- Al (Fm3̄m), pair of substitutional copper (replacing aluminum) and interstitial oxygen atoms, 108-site supercell, 4.43 Å apart, sharing 1 host neighbour, O beside 4 Al: RPBE on rescaled r2SCAN geometries (remark: not checked against measurements; takes r2SCAN's k-mesh correction, which is too large for this functional; may not be converged with the k-mesh) Eb (positive if bound) 0.027 eV
- Cu (Fm3̄m), interstitial-substitutional O-S pair (S on the Cu site), 108-site supercell, 2.64 Å apart, sharing no host neighbours, O beside 5 Cu: r²SCAN (remark: not checked against measurements) Eb (positive if bound) 0.229 eV
- single Mo adatom on free-standing pristine monolayer h-BN under 2% biaxial tensile strain: r2SCAN+rVV10 (remark: this method missed its lab check) E_ads at the most favorable site, referenced to the isolated atom, positive for binding 0.26 eV, ΔETS for atom permeation, referenced to the gas-phase atom 5.28 eV, formation energy at the most stable site, referenced to bulk Mo 5.73 eV, transition-state energy of through-layer migration, bulk molybdenum as reference 11.27 eV
- one Ru atom on free-standing monolayer h-BN with a divacancy: r2SCAN+rVV10 (remark: this method missed its lab check) E_ads at the most favorable site, referenced to the isolated atom, positive for binding 8.28 eV, formation energy at the most stable site, referenced to bulk Ru -1.61 eV, energy of the most strongly bound site measured from the adatom state on the pristine sheet -7.39 eV
- single K atom on freestanding h-BN monolayer with a 21.8° tilt grain boundary of pentagon-heptagon (5-7) pairs containing B-B bonds: HSE06+rVV10 on r2SCAN+rVV10 geometries (remark: the same calculation in r2SCAN+rVV10 missed its lab check) E_ads at the most favorable site, referenced to the isolated atom, positive for binding 0.39 eV, ΔETS for atom permeation, referenced to the gas-phase atom 8.12 eV, energy of the most strongly bound site measured from the adatom state on the pristine sheet -0.20 eV, transition-state energy of through-layer migration, adatom on the pristine layer as reference 8.31 eV
- single Ni atom on suspended graphene with a one-ring pore (six C atoms removed) and O substituted at its 6 rim sites: r2SCAN+rVV10 (remark: this method missed its lab check) E_ads at the most favorable site, referenced to the isolated atom, positive for binding 1.40 eV, formation energy at the most stable site, referenced to bulk Ni 3.44 eV, energy of the most strongly bound site measured from the adatom state on the pristine sheet -0.21 eV
- single Ga adatom on a free-standing pristine GaS monolayer: r2SCAN+rVV10 (remark: this method missed its lab check) E_ads at the most favorable site, referenced to the isolated atom, positive for binding 0.78 eV, ΔETS for atom permeation, referenced to the gas-phase atom 0.97 eV, formation energy at the most stable site, referenced to bulk Ga 2.26 eV, transition-state energy of through-layer migration, bulk gallium as reference 4.01 eV
- one Ti atom on free-standing monolayer 1H-WSe2 with two Se vacancies, one in each face and as close as they can be: rev-vdW-DF2 on r2SCAN+rVV10 geometries (remark: the same calculation in r2SCAN+rVV10 missed its lab check) E_ads at the most favorable site, referenced to the isolated atom, positive for binding 4.75 eV, ΔETS for atom permeation, referenced to the gas-phase atom -2.38 eV, energy of the most strongly bound site measured from the adatom state on the pristine sheet -3.00 eV, transition-state energy of through-layer migration, adatom on the pristine layer as reference -0.63 eV